Simulation summary

Formula	Space group	Case	Theory	Remark	Result
ordered W1.5Mo1.5Pt	P-4m2, no. 115	-	TASK	-	mean density of states in a window of roughly ±0.4 eV centred on E_F 0.703 states/eV per atom
C6 Nb2 Ta3 Ti1	P-1, no. 2	neutral vacancy on the C sublattice (next to 2 Nb, 3 Ta and 1 Ti), cell size N_atoms = 24	DFT-LDA	-	mean density of states in a window of roughly ±0.4 eV centred on E_F 0.334 states/eV per atom
ordered SnS0.75Se0.75Te0.5	Pm, no. 6	P at the S position (site 3 of 3), 1 of 6 replaced	HSE06+D3(BJ)	-	mean density of states in a window of roughly ±0.4 eV centred on E_F 0.138 states/eV per atom
Mg1 N1 Sc3	P1, no. 1	-	HSEsol	-	mean density of states in a window of roughly ±0.4 eV centred on E_F 0.597 states/eV per atom
Ge4 Ni2 Pd1	R-3m, no. 166	neutral vacancy on the Ge sublattice (10-fold site), cell size N_atoms = 28	HISS	-	mean density of states in a window of roughly ±0.4 eV centred on E_F 0.253 states/eV per atom
In1 Ni1 Rh1 Zr1	F-43m, no. 216	-	vdW-DF3-opt2	-	mean density of states in a window of roughly ±0.4 eV centred on E_F 0.792 states/eV per atom
Nb5 Te4	I4/m, no. 87	Ge at the Nb position (12-fold site), 1 of 15 replaced	r2SCAN meta-GGA	doubtful: the cells may differ in a second way, such as a distortion that only some of them made, so their differences needn't come from the stated change	mean density of states in a window of roughly ±0.4 eV centred on E_F 0.421 states/eV per atom
4Hc-TaSe2	-	I at the Se position (site 2 of 4), 1 of 24 replaced	DFT-LDA	-	mean density of states in a window of roughly ±0.4 eV centred on E_F 0.665 states/eV per atom
Al4 Pd1 Pt3 Sr2	P-4m2, no. 115	neutral vacancy on the Al sublattice (site 1 of 3), cell size N_atoms = 30	r2SCAN+D3(BJ)	-	mean density of states in a window of roughly ±0.4 eV centred on E_F 0.437 states/eV per atom
modified-fluorite RuO2	-	Gd at the Ru position, 1 of 8 replaced	optB86b-vdW+U	-	mean density of states in a window of roughly ±0.4 eV centred on E_F 0.598 states/eV per atom; spin polarization around the Fermi energy 0.40 %; total spin moment m_s of the cell 6.981 μ_B; largest local magnetic moment (spin contribution) 6.828 μ_B
Ba1 Cd4 Pt2	P42/mnm, no. 136	-	r2SCAN meta-GGA	-	mean density of states in a window of roughly ±0.4 eV centred on E_F 0.332 states/eV per atom
Co1 Si2 Zr1	Immm, no. 71	Nb at the Zr position (14-fold site), 1 of 8 replaced	r2SCAN meta-GGA	-	mean density of states in a window of roughly ±0.4 eV centred on E_F 0.355 states/eV per atom
Al2 C3 Hf2 Ti3	R3m, no. 160	neutral vacancy on the Hf sublattice (6-fold site), cell size N_atoms = 40	r2SCAN meta-GGA	-	mean density of states in a window of roughly ±0.4 eV centred on E_F 0.368 states/eV per atom
Cr3Si-type V3Ni	-	Cd at the Ni position, 1 of 8 replaced	HSE06 hybrid DFT	-	mean density of states in a window of roughly ±0.4 eV centred on E_F 0.884 states/eV per atom
CaY2Al9	R-3m	Sr substituting for Y, 1 in 8	HSE06 hybrid DFT	-	mean density of states in a window of roughly ±0.4 eV centred on E_F 0.372 states/eV per atom
Ir4 Sc3 Ti1	P4/mmm, no. 123	-	DFT-LDA	-	mean density of states in a window of roughly ±0.4 eV centred on E_F 0.525 states/eV per atom